{"compound": "aluminum nitride", "system": "complex formed by substitutional beryllium on the aluminum site and substitutional sulfur on the nitrogen site (BeAl–SN), charge +1, spin 1/2, about Cs symmetry, nucleus: N with 4 Al at 1.89 Å, 2.89 Å from the atom with the most spin", "method": "PBEsol on HSE06 geometries", "isotropic part of the nitrogen-14 hyperfine tensor [MHz]": 1.67, "nitrogen-14 anisotropic hyperfine parameter (A∥ − a)/2 [MHz]": 2.67, "¹⁴N nuclear quadrupole coupling constant [MHz]": 0.26, "N↑ − N↓ in the atom's Voronoi cell [electrons]": 0.050}